Computed values

Task: estimate the rev-vdW-DF2 result for the B adatom on Ir(100) (1.7 B atoms/nm², most stable site) (remark: the real surface reconstructs, unlike this one).
Answer: lowest of the three B normal-mode frequencies in a rigid host 379 cm^-1, B local vibrational mode (LVM) frequency, middle of three, host frozen 570 cm^-1 and B local vibrational mode (LVM) frequency, highest of three, host frozen 573 cm^-1